compound & symmetry & case & theory & remark & result \\
\hline
rhombohedral ZnInGaO4 (indium gallium zinc oxide) & R3m & germanium substituting for gallium (Ge_Ga) & DD-RSH-CAM + a hydrogenic model with r2SCAN's band mass & the host's gap may be too wide; this method missed its lab check & (+1/0) donor level above the valence band 4.44 eV; (+1/0) donor level below the conduction band 0.03 eV \\
an O vacancy near the interface of amorphous Al2O3 on amorphous InGa3Zn2O8 & - & 6.7 Å into the amorphous InGa3Zn2O8 from interface 2, total charge 0, reaction: the O vacancy + H2 → 2 H on its cations & HISS + transition-state theory with a kT/h prefactor & one path at one site in one model; not checked against measurements & log10(k_f/s⁻¹) with zero-point energy correction at 125 °C -1.9; log10(k_f/s⁻¹) with zero-point energy correction at 400 °C 4.4; log10(k_reverse [s⁻¹]) at 125 °C, incl. ZPE 2.0; log10(k_reverse [s⁻¹]) at 400 °C, incl. ZPE 6.7 \\
CF adsorbed on bare Cu(111) & - & coverage 1.14 per nm², intact & vdW-DF2 & - & shortest bond from adsorbate C to surface Cu 1.95 angstrom \\
2H-tungsten disulfide & P63/mmc & oxygen substituting for sulfur (O_S), chemical potentials referenced to the elemental phases & DFT-HSE06 & not checked against measurements & defect formation energy at mid-gap -1.11 eV; ground-state defect charge for E_F − E_V = E_g/2 0.00 e; formation energy at the VBM for charge state 0 -1.11 eV \\
pristine Si(001)(2×1) & - & band of the bend of SiH bonded to two Cl and Ge (the lower in wavenumber of 2 such; one mode per cell) at the reacting site after the step SiH2Cl2(g) → SiHCl2* + H* (at neighbouring atoms of two dimers in one row (bare Ge and bare Ge)), cell area 2.4 nm² & rev-vdW-DF2 & not checked against measurements; the product may have lower forms & IR intensity per cell from the dynamic dipole normal to the surface 59 km/mol \\
bare RuAl (110) substrate & - & surface Ru atom (bonded to 6 Al and 4 Ru, and to Cl of the adsorbate; 0.1 Å above the adsorbate-free surface's top heavy atom; one of 2 alike) beside reacted AlMe2Cl (split into C2H6Al (on Ru) and Cl (on Al and Ru)), adsorption density 1.00 nm⁻² & PBEsol ΔSCF on r2SCAN+rVV10 geometries & its lab check passed, but had no case like this; its calibration, in a metal, may not carry over; other products may be lower & Ru 3d5/2 XPS peak position on a Fermi-referenced binding-energy scale calibrated with one measured line 278.65 eV \\
amorphous SiO2 structure of typical density obtained via bond-switching moves & - & reaction Si-O + HF → Si-F + H-O of one molecule with one Si-O bond, post-reaction structure for a 1.61 Å scissile bond chosen as representative, where the attacked silicon had 4 O ligands and the leaving oxygen bound 2 Si at 141° to the bond & r2SCAN+rVV10 & the glass is a bond-switching model & Bader effective charge of the Si being attacked 3.27 e; Bader charge on the leaving O atom -1.46 e; Bader charge of the molecule-derived F -0.86 e; QTAIM charge of the transferred H atom 0.67 e \\
an extra Ca atom in amorphous silicon oxycarbide with 9% C and no H & - & mean over cells' lowest sites & DD-PBE0 on r2SCAN geometries & not checked against measurements; the glass is a bond-switching model; a charge between them is left out, as it didn't stay on the guest & (+2/0) transition level above the valence band 4.56 eV \\